Calculated properties

When Pm-3m LaPb3 (111) deposited on P-3m1 BaMg2As2 (0001) is calculated with r2SCAN+rVV10 with HSE06 band edges (remark: this method failed a lab check: a barrier's change between two metals on one substrate), the ΦBn is 0.59 eV and the ΦBp is 0.98 eV.
We ran r2SCAN+rVV10 with HSE06 band edges on the Ta (110)/Hf-terminated orthorhombic perovskite-type SrHfO3 (010) interface and found that its ΦBn is 1.89 eV.
We ran r2SCAN+rVV10 with HSE06 band edges on Fm-3m NdS (100) deposited on Pnma GeSe (001) (remark: this method failed a lab check: a barrier's change between two metals on one substrate; 4f levels left out) and found that its ΦBn is 0.72 eV and its ΦBp is 0.62 eV.
When the interface between CoSi2 and Ga2AsSb (001) is calculated with r2SCAN with HSE06 band edges (remark: this method failed a lab check: a barrier's change between two contacts on one III–V crystal; this method failed a lab check: a barrier's change between two nitrides or other such compounds on Si or Ge), the ΦBn is 0.16 eV and the ΦBp is 0.25 eV.
We ran r2SCAN with HSE06 band edges on the interface between ZrVSi and GaN (0001) (remark: this method failed its lab check) and found that its ΦBn is 0.35 eV and its ΦBp is 2.81 eV.
We ran r2SCAN+rVV10 with HSE06 band edges on Fm-3m YSe(100) on P4/nmm LaOBr(001) (remark: this method failed a lab check: a barrier's change between two metals on one substrate) and found that its ΦBn is 0.40 eV and its ΦBp is 4.63 eV.
We ran r2SCAN with HSE06 band edges on the interface between LaPd5 and 4H-SiC (0001) (remark: this method failed its lab check) and found that its ΦBn is 1.48 eV and its ΦBp is 1.65 eV.
We ran r2SCAN+rVV10 with HSE06 band edges on Fd-3m TiW (111) [bcc (111)] deposited on P63/mmc YSF (0001) (remark: this method failed a lab check: a barrier's change between two metals on one substrate) and found that its ΦBn is 0.75 eV and its ΦBp is 2.78 eV.
When the CuAu (101)/zircon-type ZrSiO4 (101) interface is calculated with r2SCAN+rVV10 with HSE06 band edges, the ΦBn is 3.35 eV.
We ran r2SCAN with HSE06 band edges on CaGe on AlGaN2(000-1) (remark: this method failed its lab check) and found that its ΦBn is 1.62 eV and its ΦBp is 2.57 eV.
We ran r2SCAN with HSE06 band edges on the interface between Na and AlGaN2 (0001) (remark: this method failed its lab check) and found that its ΦBn is 1.19 eV and its ΦBp is 2.99 eV.
When the interface between FeB4 and 3C-SiC (110) is calculated with r2SCAN with HSE06 band edges (remark: this method failed its lab check), the ΦBn is 0.51 eV and the ΦBp is 1.71 eV.
When H as an interstitial at the interface of Sc3Si5(11-20) on Si(001) (1.12×10¹⁴ per cm²) is calculated with DFT (r2SCAN) (remark: an idealized interface; this method failed its lab check), the electron barrier height is 0.06 eV and the Schottky barrier height to p-type material, φBp is 0.71 eV.
We ran r2SCAN+rVV10 with HSE06 band edges on Fd-3m YPt2(111) on C2/m ZnV2O6(10-1) (remark: this method failed a lab check: a barrier's change between two metals on one substrate) and found that its ΦBn is 0.47 eV and its ΦBp is 3.11 eV.
When C2/m TaAs2 (100) deposited on Pnma LaLuO3 (111) is calculated with r2SCAN+rVV10 with HSE06 band edges (remark: this method failed a lab check: a barrier's change between two metals on one substrate), the ΦBn is 3.20 eV and the ΦBp is 3.35 eV.
When Im-3m Nb (110) deposited on Ibam SiSe2 (010) is calculated with r2SCAN+rVV10 with HSE06 band edges (remark: this method failed a lab check: a barrier's change between two metals on one substrate), the ΦBn is 1.32 eV and the ΦBp is 1.34 eV.